First-principles data

Formula	Space group	Theory	Result	observed
HCl	P63/m	r2SCAN+D4	formation enthalpy -0.6 eV per atom	-
sodium zinc niobium oxide NaZnNb3O9	Cc	at 0 K, r2SCAN	largest component of the clamped Pockels tensor 67.37 pm/V; clamped Pockels figure of merit n³r maximised over direction 763.1 pm/V; max. n³r^S/ε (ε parallel to the field) 10.31 pm/V	-
Co2ZrIn intermetallic	Fm-3m	DFT-r2SCAN	magnetic moment per atom 0.0 μ_B/atom	-
GaTeCl	Pnnm	HSE06 with spin-orbit coupling	calculated band-gap energy 2.9 eV	-
CuBO2	I-42d	DFT-r2SCAN	CV per unit volume at 298 K (r²SCAN, harmonic) 3.25 MJ/(m³·K)	-
ThSe	Fm-3m	r2SCAN+rVV10	density 9.95 g/cc; cohesive energy 6.27 eV per atom; N(EF) 0.705 per eV per atom	density = 10.2 g/cm³ (NaCl type, X-ray density, X-ray diffraction)
barium strontium silicide Ba2SrSi	I-4	DFT-r2SCAN	volume per atom 41 Å3/atom	-
Ca4SnSeS4	I4/m	DFT-r2SCAN	formation enthalpy -2.0 eV per atom	-
ThCdAsN	P4/nmm	DFT-HSE06	calculated band-gap energy 1.4 eV	-
gallium aluminum arsenide GaAlAs2	P3m1	r2SCAN+rVV10	volume per atom 23 Å3/atom	-
matlockite-type PbIF	-	G0W0 with spin-orbit coupling	calculated band-gap energy 3.0 eV	-
Ac2NbO4N	Pnma	DD-r2SCANH with spin-orbit coupling	calculated band-gap energy 4.3 eV	-